First-principles data

r²SCAN gives Au2PtSc (#99) a colour CIELAB (L*) of 76, a colour CIELAB (a*) of -5, a colour CIELAB (b*) of 0.00 and a colour CIELAB (C*) of 5.

r²SCAN predicts that Au3PdBa4 (#25) has a colour CIELAB (L*) of 69, a colour CIELAB (a*) of 2, a colour CIELAB (b*) of 6 and a colour CIELAB (C*) of 6.

r²SCAN predicts that In4Pt2LaSr (#38) has a colour CIELAB (L*) of 78, a colour CIELAB (a*) of -2, a colour CIELAB (b*) of -2 and a colour CIELAB (C*) of 3.

r²SCAN predicts that RhPd2In4 (I4/mmm) has a colour CIELAB (L*) of 72, a colour CIELAB (a*) of 0.00, a colour CIELAB (b*) of -3 and a colour CIELAB (C*) of 3.

r²SCAN predicts that AlPt5Sc2 (#55) has a colour CIELAB (L*) of 82, a colour CIELAB (a*) of -3, a colour CIELAB (b*) of 3 and a colour CIELAB (C*) of 4.

r²SCAN gives Rh4Mg4Ca5 (#87) a colour CIELAB (L*) of 80, a colour CIELAB (a*) of 1, a colour CIELAB (b*) of 1 and a colour CIELAB (C*) of 2.

r²SCAN predicts that Ca2Pt4AgSi3 (P-4m2) has a colour CIELAB (L*) of 81, a colour CIELAB (a*) of -3, a colour CIELAB (b*) of 14 and a colour CIELAB (C*) of 15.

r²SCAN predicts that Pd8Ga2P (C2/m) has a colour CIELAB (L*) of 79, a colour CIELAB (a*) of 1, a colour CIELAB (b*) of 5 and a colour CIELAB (C*) of 5.

r²SCAN predicts that CuMgBa (#189) has a colour CIELAB (L*) of 83, a colour CIELAB (a*) of -1, a colour CIELAB (b*) of 16 and a colour CIELAB (C*) of 16.

r²SCAN predicts that In2Y6CO (#225) has a colour CIELAB (L*) of 77, a colour CIELAB (a*) of 5, a colour CIELAB (b*) of 1 and a colour CIELAB (C*) of 5.

r²SCAN gives Au2Mg9Sr (#141) a colour CIELAB (L*) of 89, a colour CIELAB (a*) of 1, a colour CIELAB (b*) of 1 and a colour CIELAB (C*) of 2.

r²SCAN gives NiGd (#63) a colour CIELAB (L*) of 79, a colour CIELAB (a*) of 1, a colour CIELAB (b*) of 2 and a colour CIELAB (C*) of 3.

r²SCAN predicts that SnZnPt6 (#123) has a colour CIELAB (L*) of 85, a colour CIELAB (a*) of -3, a colour CIELAB (b*) of 2 and a colour CIELAB (C*) of 4.

r²SCAN predicts that Zr2Sc3MgN6 (#12) has a colour CIELAB (L*) of 50, a colour CIELAB (a*) of -5, a colour CIELAB (b*) of -15 and a colour CIELAB (C*) of 16.

r²SCAN predicts that Zr2Ti5Ni2Al (P4/mbm) has a colour CIELAB (L*) of 81, a colour CIELAB (a*) of 0.00, a colour CIELAB (b*) of 4 and a colour CIELAB (C*) of 4.

r²SCAN gives La2Au4Ge3Bi (P-4m2) a colour CIELAB (L*) of 79, a colour CIELAB (a*) of 1, a colour CIELAB (b*) of 1 and a colour CIELAB (C*) of 1.